{"formula": "tetragonal Zr5TiSn2", "sg": "I4/mmm, no. 139", "case": "shear strain of +4.5% between the [001] and [110] directions", "xc": "HSE12s", "lowest q = 0 optical phonon frequency ν_opt (minus sign if imaginary) [cm⁻¹]": 30.08}
{"formula": "tetragonal Zr2WIn", "sg": "P4/mmm, no. 123", "xc": "DFT-PBEsol", "lowest q = 0 optical phonon frequency ν_opt (minus sign if imaginary) [cm⁻¹]": 119.3, "e-ph resistivity at 300 K (I ∥ ab) [μΩ-cm]": 26.93, "phonon-limited electrical resistivity ρ_c at 300 K [μΩ-cm]": 47.78, "electron-phonon coupling strength λ": 0.482, "electron mean free path (EMFP) at 300 K [nm]": 5.264}
{"formula": "cubic MgYPt4", "sg": "F-43m, no. 216", "xc": "HSEsol", "lowest q = 0 optical phonon frequency ν_opt (minus sign if imaginary) [cm⁻¹]": 11.55}
{"formula": "Pd5Hf", "sg": "Cmmm", "xc": "SevenNet-l3i5 (machine-learned potential)", "lowest q = 0 optical phonon frequency ν_opt (minus sign if imaginary) [cm⁻¹]": 97.64}
{"formula": "rhombohedral CrMo4", "sg": "R-3m, no. 166", "xc": "HISS", "lowest q = 0 optical phonon frequency ν_opt (minus sign if imaginary) [cm⁻¹]": 225.5}
{"formula": "tetragonal BaSr3Ni4Si4", "sg": "I4mm, no. 107", "case": "at p = 2 GPa", "xc": "DFT-r2SCAN", "lowest q = 0 optical phonon frequency ν_opt (minus sign if imaginary) [cm⁻¹]": 80.54}
{"formula": "monoclinic SbAlPAs", "sg": "Cc, no. 9", "case": "in the TlAlPAs lattice", "xc": "DFT-PBEsol", "lowest q = 0 optical phonon frequency ν_opt (minus sign if imaginary) [cm⁻¹]": -25.03}
{"formula": "MgAl2Te4", "sg": "R-3m", "xc": "r²SCAN+D3(BJ)", "lowest q = 0 optical phonon frequency ν_opt (minus sign if imaginary) [cm⁻¹]": 31.90, "Tr(κ_L)/3 at 300 K [W/mK]": 6.938, "κ_L perpendicular to c at 300 K [W/mK]": 9.939, "κ_L along the c axis at 300 K [W/mK]": 0.937, "isotropic average of the lattice thermal conductivity tensor at 300 K in the absence of isotopic disorder [W/mK]": 7.326}
{"formula": "orthorhombic Mg2OS", "sg": "Pmmn, no. 59", "xc": "DFT-r2SCAN", "lowest q = 0 optical phonon frequency ν_opt (minus sign if imaginary) [cm⁻¹]": 118.9, "Tr(κ_L)/3 at 300 K [W/mK]": 9.020, "isotropic average of the lattice thermal conductivity tensor at 300 K in the absence of isotopic disorder [W/mK]": 9.298}
{"formula": "KAsF4", "sg": "C2", "xc": "PET-MAD-S 1.6 (machine-learned potential)", "lowest q = 0 optical phonon frequency ν_opt (minus sign if imaginary) [cm⁻¹]": 94.62}
{"formula": "3R-tungsten disulphide", "case": "shear strain of +2.4% between the [11-20] and [1-100] directions", "xc": "PET-OMat-S+D3(BJ) (machine-learned potential)", "lowest q = 0 optical phonon frequency ν_opt (minus sign if imaginary) [cm⁻¹]": 291.1}
{"formula": "Cs2CaMgSb2", "sg": "P-4m2", "xc": "DFT-PBEsol", "lowest q = 0 optical phonon frequency ν_opt (minus sign if imaginary) [cm⁻¹]": 47.60, "mean clamped-ion dielectric constant": 7.174, "Tr(κ_L)/3 at 300 K [W/mK]": 1.273, "κ_L perpendicular to c at 300 K [W/mK]": 1.559, "κ_L along the c axis at 300 K [W/mK]": 0.701, "isotropic average of the lattice thermal conductivity tensor at 300 K in the absence of isotopic disorder [W/mK]": 1.282}
{"formula": "tetragonal BaSr3S4", "sg": "P4/mmm, no. 123", "xc": "PET-OMat-S (machine-learned potential)", "lowest q = 0 optical phonon frequency ν_opt (minus sign if imaginary) [cm⁻¹]": 53.42, "Tr(κ_L)/3 at 300 K [W/mK]": 4.831, "κ_L perpendicular to c at 300 K [W/mK]": 5.010, "κ_L along the c axis at 300 K [W/mK]": 4.471, "isotropic average of the lattice thermal conductivity tensor at 300 K in the absence of isotopic disorder [W/mK]": 4.851}
{"formula": "tetragonal MgPtSi", "sg": "P4/nmm, no. 129", "xc": "DFT (LDA)", "lowest q = 0 optical phonon frequency ν_opt (minus sign if imaginary) [cm⁻¹]": 32.01}
{"formula": "trigonal Sc3Te2Se", "sg": "P-3m1, no. 164", "case": "-4.5% uniaxial deformation along [0001]", "xc": "DFT-HSE06", "lowest q = 0 optical phonon frequency ν_opt (minus sign if imaginary) [cm⁻¹]": 102.4}
{"formula": "monoclinic Ca2Pb3O8", "sg": "C2/m, no. 12", "case": "at p = 15 GPa", "xc": "DFT-PBEsol", "lowest q = 0 optical phonon frequency ν_opt (minus sign if imaginary) [cm⁻¹]": 62.84, "mean clamped-ion dielectric constant": 4.561, "n_∞ (orientational average)": 2.136}
{"formula": "Ca2PtRh3", "sg": "R-3m", "xc": "PET-OMat-S (machine-learned potential)", "lowest q = 0 optical phonon frequency ν_opt (minus sign if imaginary) [cm⁻¹]": 86.34}
{"formula": "rhombohedral HgZn5S4Te2", "sg": "R3, no. 146", "xc": "PET-MAD-S 1.6+D3(BJ) (machine-learned potential)", "lowest q = 0 optical phonon frequency ν_opt (minus sign if imaginary) [cm⁻¹]": 42.13}
{"formula": "cubic antiperovskite Sr3SnO", "case": "-0.8% uniaxial deformation along [001]", "xc": "PBEsol+D3", "lowest q = 0 optical phonon frequency ν_opt (minus sign if imaginary) [cm⁻¹]": 87.49}
{"formula": "tetragonal Ta2MoRh", "sg": "P4/mmm, no. 123", "xc": "DFT-r2SCAN", "remark": "doubtful: differences from other cells or methods may come from unequal k-meshes, smearings or other settings", "lowest q = 0 optical phonon frequency ν_opt (minus sign if imaginary) [cm⁻¹]": 101.0}
{"formula": "tetragonal potassium gallium disulfide", "sg": "I4/mcm, no. 140", "xc": "DFT-r2SCAN", "lowest q = 0 optical phonon frequency ν_opt (minus sign if imaginary) [cm⁻¹]": 89.87}
{"formula": "tetragonal KMg4SbBi2", "sg": "P4/mmm, no. 123", "case": "+2.4% uniaxial deformation along [001]", "xc": "WC", "lowest q = 0 optical phonon frequency ν_opt (minus sign if imaginary) [cm⁻¹]": 43.34}
{"formula": "orthorhombic Y2Fe4Si3Ge", "sg": "Amm2, no. 38", "case": "+2.4% isotropic strain within the (001) plane", "xc": "DFT-r2SCAN", "lowest q = 0 optical phonon frequency ν_opt (minus sign if imaginary) [cm⁻¹]": 121.9}
{"formula": "orthorhombic AgCu2AsO4", "sg": "Pmn21, no. 31", "xc": "DFT-PBEsol", "lowest q = 0 optical phonon frequency ν_opt (minus sign if imaginary) [cm⁻¹]": 51.36}